r2SCAN+rVV10 gives the YH2(111) (Fm-3m)/Sb2Te3(0001) (R-3m) interface (remark: this method failed a lab check: work of separation) a work of separation W_sep of 0.876 J m⁻².

r2SCAN+rVV10 with HSE06 band edges gives a Ni3Si(100) (Pm-3m) contact to KZnF3(100) (Pm-3m), coincidence cell 2 (remark: this method failed a lab check: a barrier's change between two metals on one substrate) an Ec − EF at the interface of 2.31 eV and an EF − Ev at the interface of 4.06 eV.

r2SCAN+rVV10 with HSE06 band edges predicts that Pm-3m K3OI(100) on Cmcm Ta3N5(110) has a VBO (K3OI − Ta3N5) of -1.04 eV and a CBO (K3OI − Ta3N5) of -0.921 eV.

r2SCAN+rVV10 with HSE06 band edges predicts that a W(110) (Im-3m) contact to Ca3WO6(001) (P21/c), coincidence cell 3 (remark: this method failed a lab check: a barrier's change between two metals on one substrate) has an Ec − EF at the interface of 1.02 eV and an EF − Ev at the interface of 3.60 eV.